First-principles data

r²SCAN gives N on Se's site next to Re on W's site in 2H-WSe2 [P63/mmc] (2H polytype, at the measured lattice, charge 0, Cs symmetry, atom: the defect's N, with 2 W and 1 Re as neighbours) a single-atom (Einstein) wavenumber (stiffest axis, with all other atoms held) of 565 cm-1, a single-atom (Einstein) wavenumber (middle axis, with all other atoms held) of 562 cm-1 and a single-atom (Einstein) wavenumber (softest axis, with all other atoms held) of 546 cm-1.
RPBE on r2SCAN geometries predicts that vacancy-mediated cobalt diffusion in hafnium(IV) carbide [Fm-3m, no. 225] (at a C lattice site with a paired C vacancy, rich limits bounded by the pure elements or by spontaneously forming vacancies, no competing compounds included) (remark: the same calculation in r2SCAN missed its lab check; a lower path may be missing; diffusion in real samples may be far faster) has an activation energy of diffusion with equilibrium vacancies (Hf-rich) of 2.01 eV and an activation energy of diffusion with equilibrium vacancies (C-rich) of 3.13 eV.